Calculated properties

crystal; symmetry; case; theory; remark; result
amorphous In-Zn oxide (In:Zn = 1:1); -; "Zn atom (bonded to 4 O; 3.41 Å from the defect) at an O vacancy (charge 0; the missing O was bonded to 1 In and 3 Zn; nearest metals In at 1.7 Å, Zn at 1.7 Å, Zn at 1.7 Å, Zn at 2.6 Å and Zn at 3.3 Å)"; DFT (r2SCAN); "not checked against measurements; a learned potential made the glass; with the core hole its sign may differ"; "initial-state Zn 1s binding-energy shift (relative to its element's mean in the defect-free film) -0.12 eV; initial-state Zn 1s binding-energy shift (relative to the same atom without the defect) 0.39 eV"
hexagonal tantalum mononitride; P-6m2; freestanding (11-20) thin film (t = 1.76 nm), 12 atomic layers, 300 K, current along [0001]; DFT (r2SCAN); "not checked against measurements; magnetic here, unlike the bulk, perhaps spuriously"; "ballistic conductance per width (Fermi level shifted by -0.2 eV) 5.81 G₀/nm; ballistic conductance per width (Fermi level shifted by -0.1 eV) 5.94 G₀/nm; ballistic conductance per width (Fermi level shifted by +0.1 eV) 6.19 G₀/nm; ballistic conductance per width (Fermi level shifted by +0.2 eV) 5.22 G₀/nm"
Ru(0001) (clean surface); -; "HfCl4 adsorbed on a full inhibitor layer of 1-hexyne (bound by BuCCH → C6H9* + ½ H2; 6.3 per nm²), 1.57 nm² cell"; r²SCAN+rVV10; not checked against measurements; molecular adsorption energy (negative if bound) -0.34 eV
a-Si3N4 with 4.3 NH2/nm² and 4.3 NH/nm²; -; "etch step (*N)Si(OH)3 + H2O(g) → *NH + Si(OH)4(g) (H2O breaking the last Si-N back bond; once the site has reacted with 2 H2O), at the Si that starts bonded to O at 1.62, O at 1.64, O at 1.64 and N at 1.75 Å, whose 1.75 Å bond breaks, 1.16 nm² cell"; r²SCAN+rVV10; "one patch of a glass that a learned potential made; one site of one small amorphous model; the surface is metastable, as it has a lower form"; "Hirshfeld charge of the reacting N atom (at the transition state) -0.32 e; Hirshfeld charge of the reacting O atom (at the transition state) -0.18 e; Hirshfeld charge of the reacting H atom (at the transition state) 0.09 e"
hexagonal lanthana; P-3m1; copper at the lanthanum position, in its lowest form at each charge; DFT (r2SCAN); not checked against measurements; "relaxation volume (charge 0) -5.6 Å³; slope of the formation energy with tensile biaxial strain in the (001) plane (charge 0) -44 meV/%; slope of the formation energy with tensile strain under uniaxial stress along [100] (charge 0, minimum over orientations) -35 meV/%; slope of the formation energy with tensile strain under uniaxial stress along [100] (charge 0, maximum over orientations) 8 meV/%"
gas-phase dissociative electron attachment e⁻ + ZnCl(StBu) → ZnCl⁻ + StBu; -; -; r²SCAN-D4//ωB97X-D3(BJ); not checked against measurements; thermochemical threshold energy at 0 K 1.29 eV
tetragonal zirconium dioxide; -; interstitial silicon atom; DFT (r2SCAN); -; Bader charge of the Si atom (defect charge +4) 3.30 e
bare Mo(110); -; "F atom (in F3Si; bonded to Si) of reacted SiF4 (split into F3Si (on Mo) and F (on Mo)), coverage 0.89 per nm²"; r²SCAN ΔSCF on r²SCAN+rVV10 geometries; "not checked against measurements; other products may be lower"; "core-level F 1s binding-energy shift (relative to F bonded to Si in gaseous SiF4, after adding the adsorbate-free surface's work function) -4.01 eV; initial-state part of the F 1s shift (relative to F bonded to Si in gaseous SiF4, after adding the adsorbate-free surface's work function) -1.13 eV; final-state (screening) part of the F 1s shift (relative to F bonded to Si in gaseous SiF4, after adding the adsorbate-free surface's work function) -2.88 eV"
iridium; -; hydrogen hopping between interstitial positions, path: the lowest for long-range travel; RPBE; the same calculation in PBEsol missed its lab check; "lowest principal value of the saddle's elastic dipole less the ground state's orientation average (positive if it expands the crystal) -0.8 eV; middle principal value of the saddle's elastic dipole less the ground state's orientation average (positive if it expands the crystal) 4.3 eV; highest principal value of the saddle's elastic dipole less the ground state's orientation average (positive if it expands the crystal) 4.3 eV"
tetragonal niobium trialuminide; I4/mmm; aluminum self-interstitial, D022 structure; DFT-PBEsol; not checked against measurements; effective formation energy (stoichiometric crystal at 300 °C) 3.78 eV
bcc W(110)/O/bcc W(110) junction with 28.2 O atoms per nm²; -; listed from the bottom up, close-packed rows parallel; DFT (r2SCAN); "this method missed its lab check; an idealized interface; a small or negative work is unsure; a lower structure may exist"; work of separation (at the weakest cut) 0.09 J/m²
two H at a single O vacancy site in InGaZnO4 in the amorphous phase; -; mean over sites; HSE06 (relaxed in HSE06) + transition-state theory with r²SCAN prefactors; "a learned potential made the glass; not checked against measurements; a larger cell would probably lower r2SCAN's barrier at some sites"; "log10 of the lowest-barrier hop's rate per second (charge 0, from two H on metals to H2, at 100 °C) -3.8; log10 of the lowest-barrier hop's rate per second (charge 0, from two H on metals to H2, at 250 °C) 1.1; log10 of the lowest-barrier hop's rate per second (charge 0, from two H on metals to H2, at 400 °C) 3.8"
rock salt GaN with Dy on 25% of the cation sites; -; stress-free, one quasi-random Ga36Dy12N48 cell; r²SCAN+rVV10; this method missed its lab check; energy relative to the wurtzite phase 536.8 meV per formula unit
baddeleyite-type hafnia; -; silver hopping between interstitial positions, path: the lowest for long-range travel, charge +1; DFT (r2SCAN); not checked against measurements; migration barrier 2.61 eV
the gas-phase dissociative electron attachment e⁻ + Sn(NH2)2 → Sn(NH2) + NH2⁻; -; -; CCSD(T)//ωB97X-D3(BJ); not checked against measurements; thermochemical threshold energy at 0 K 2.51 eV
gas-phase reaction ReCl5 → ReCl4 + Cl; -; -; a collision-limit estimate on ωB97M(2)//PBE0-D3(BJ); "not checked against measurements; a ground state's spin is unsure"; "log10 of an upper bound on the high-pressure rate constant in s⁻¹ (200 °C) -11.8; log10 of an upper bound on the high-pressure rate constant in s⁻¹ (300 °C) -6.8; log10 of an upper bound on the high-pressure rate constant in s⁻¹ (400 °C) -3.2"